DFT results

Calculations on Gd8Lu7GaO24 (P-1) with DFT (r2SCAN) (remark: the magnetic order is undecided) yield a total magnetic moment per atom of 0.00 μB per atom.